Computed values

DFT-PBEsol predicts that Hf₇CaS₁₂ (C2/m, No. 12) (compare: mixture) has a band gap calculated with the PBEsol functional of 0.00 eV.